Within HSE06, ordered Ta0.5Nb0.5Au4 (P4/m, No. 83) is found to have a calculated band gap of 0.00 eV. Within WC, AsNpS (P4/nmm, No. 129) is found to have a density of states within about 0.2 eV of the Fermi level of 1.710 states/eV per atom, a spin polarisation near the Fermi level of 86.56 % and a largest spin moment on one atom of 3.378 μB. ScRhGe (P-62m) (-0.8% uniaxial strain along [11-20]) was studied in PBEsol, where its density of states within about 0.2 eV of the Fermi level equals 0.403 states/eV per atom, its energy relative to the unstrained cell equals 0.674 meV/atom and its uniaxial stress, positive in tension equals -1.575 GPa. CSi (P3m1, No. 156) was studied in GW (G0W0@r²SCAN), where its calculated smallest direct gap equals 4.057 eV. In experiments on CSi (3C, F-43m), the smallest direct gap is 6.0 eV (298 K).